Within r2SCAN+rVV10, a C atom (in C2H4; bonded to 2 H and C, and to Si of the surface) of reacted C2H4 (inserted into a surface Ge-Si bond) on Si0.5Ge0.5(100)-(2×1):Cl with one Cl per dimer atom (coverage 0.82 per nm²) (remark: one random arrangement of the alloy; other products may be lower) is found to have an interatomic distance between bonded C and H atoms of 1.10 Å, a C–C bond length of 1.51 Å, an adsorbate–substrate bond distance d(C–Si) of 1.88 Å and a z coordinate relative to the highest non-hydrogen atom of the slab without adsorbate of -0.4 Å.
Within DFT-PBEsol, the band of the antisymmetric N-H stretch of NH2 bonded to Hf (2 modes per cell) at the reacting site after the step N-Hf(NH2)(NMe2)2* + NH3 → N-Hf(NH2)2(NMe2)* + HNMe2 (earlier: Hf(NMe2)4 binds at N-H and loses NMe2 as HNMe2, then NH3 replaces the grafted group's NMe2 with NH2, releasing HNMe2) on β-Si3N4(0001) with 6.0 NH2/nm² and 6.0 NH/nm² (1.5 nm² cell) (remark: another conformer than in r2SCAN+rVV10; the product may have lower forms) is found to have an average length of the stretching bonds of 1.022 Å.
Ag on N's site in VN (P-6m2) was studied in RPBE on r2SCAN geometries (remark: not checked against measurements), where its solution energy of Ag relative to bulk Ag and N2 equals 11.00 eV.
Ge dangling bond back-bonded to three Ge atoms, plus added OH, near the Al2O3/Ge(001) interface (0.3 Å into the Ge from interface 1, the upper (001) face of Ge against Al2O3) was studied in HISS (remark: one site in one model; includes a wider rearrangement of the stack; the site was built around H, so may be tight; a lower structure may be missing; the passivant also bonds to other atoms; not checked against measurements), where its E_pass with O2 and H2 molecules, E_F at midgap of Ge, negative means exothermic equals -2.30 eV and its energy change on passivation by H2O, giving off 1/2 H2, with the Fermi level at the centre of the germanium band gap (negative if energy is released) equals 0.45 eV.
Within HSE06-D3(BJ)//r2SCAN+rVV10, the etch step (*O)Si(CH3)3 + HF(g) + NH3(g) → *OH + NH3(g) + SiF(CH3)3(g) (HF breaking the last Si-O back bond, with NH3 as the proton's relay) on α-cristobalite SiO2(101) with 2.4 OSiMe3 and 2.4 OH per nm² (1.63 nm² cell) (remark: r2SCAN+rVV10 missed its lab check on barriers) is found to have a ΔE‡ relative to the adsorbed state of 1.23 eV, an energy of the TS referenced to the separated reactants of -0.19 eV, an E_a,rev (from the adsorbed products) of 1.23 eV and an overall barrier including desorption (largest rise from any state to a later one) of 1.23 eV.
e + CoF(CO)3 → F + Co(CO)3+ + 2e (dissociative ionization, gas phase) was studied in CCSD(T)//ωB97X-D3(BJ) (remark: not checked against measurements; some of this molecule's thresholds have a large triples correction; a ground state's spin is unsure), where its thermochemical threshold at 0 K equals 11.58 eV.
Within PBEsol ΔSCF on HSE06 geometries, a Si atom (bonded to 4 O at 1.61 to 1.66 Å; 3.1 Å from the defect's centre; 2.0 Å into the amorphous SiO2 from the interface) at a Si dangling bond (backed by three C) (charge -1; 0.2 Å into the 4H-SiC from the interface) in a stack of 4H-SiC(1-100) with an overlayer of SiO2 (remark: atoms' shifts narrowly missed their lab check; one small model of the interface; the frozen core made Si's shifts 12% too large in test molecules; includes this model's interface dipole) is found to have a Si 2p core-level shift (CLS) referenced to the average binding energy inside the 4H-SiC with the defect absent of 1.09 eV, a silicon 2p chemical shift excluding final-state screening, referred to the average photoemission line inside the defect-free SiC (4H polytype) of 0.22 eV and a core-hole relaxation contribution to the Si 2p chemical shift vs. the defect-free 4H-SiC interior average of 0.87 eV.
gaseous NbCl5(NHMe2) (name: pentachloro(dimethylamine)niobium) was studied in r2SCAN-D4//ωB97X-D3(BJ) (remark: not checked against measurements), where its vertical ionization potential equals 9.82 eV, its IE_ad (cation made up of loosely associated fragments) equals 8.53 eV, its vertical electron affinity equals 2.23 eV, its adiabatic EA equals 2.66 eV and its first VDE of the corresponding monoanion equals 2.77 eV.
An O atom (bonded to 2 Ga; to 3 Ga without the defect; 1.58 Å from the defect) at interstitial H (charge +1; as a hydroxyl; nearest metals Ga at 2.3 Å, Zn at 2.4 Å, Zn at 2.4 Å, Ga at 2.7 Å and Ga at 3.0 Å) in amorphous In-Ga-Zn oxide (In:Ga:Zn = 1:4:1) was studied in DFT-r2SCAN (remark: not checked against measurements; a learned potential made the glass; without the cell's charged background, about 0.2 eV higher per unit of positive charge; with the core hole its sign may differ), where its initial-state ΔBE(O 1s) vs. the O mean in the defect-free film equals -0.29 eV and its O 1s BE shift (initial state only, same atom, defective minus pristine) equals -0.30 eV.
perovskite SrZrO3 with 1 Zn substituting for Zr and 1 O vacancy per 8 formula units (lowest arrangement found, stress-free, space group P1, pseudocubic axes a ≤ b ≤ c) was studied in PBEsol on r2SCAN+rVV10 geometries (remark: not checked against measurements), where its mean Z*_aa(Sr) equals 2.53 e, its mean Born effective charge Z*_bb of Sr equals 2.45 e, its average c-axis Born charge of strontium equals 2.50 e, its mean Z*_aa(Zr) equals 5.51 e, its mean Born effective charge Z*_bb of Zr equals 5.73 e and its average c-axis Born charge of zirconium equals 5.71 e.
Within r2SCAN+rVV10, a shorted capacitor of wurtzite Al0.67Sc0.33N (0001) between Mo(110) electrodes (8 cation planes thick, ordered alloy with zigzag chains of the rarer cation, bcc Mo strained to fit the film, abrupt single-domain model, with 1/3 N removed for each outermost cation at its top interface, polarized toward the top interface) (remark: not checked against measurements) is found to have a zero-field out-of-plane polarisation of the structure at the film centre, referenced to the layered hexagonal structure of 107.1 μC cm⁻², an electric flux density D at mid-thickness of the film of 107.0 μC cm⁻², a mid-film ε_⊥ (vs. bulk clamped to the film's in-plane lattice) of 0.1 % and a bulk ⟨Δz⟩ (mean out-of-plane polar cation–anion offset) of 0.50 Å.
Within optB88-vdW//rev-vdW-DF2, AlI3* dissociation into AlI2* and I* on Al-terminated Al3Ta(110) with 8.6 preadsorbed Cl atoms per nm² (1.4 nm² cell) (remark: the same calculation in rev-vdW-DF2 missed its lab check on clean surfaces' barriers; the layer has a lower arrangement that the search missed; the surface itself rearranges; counts from the reactant's rearranged layer; may include a further rebuilding of the surface; it binds differently on the clean surface) is found to have a TS energy shift, covered minus clean surface, gas-referenced of 2.56 eV.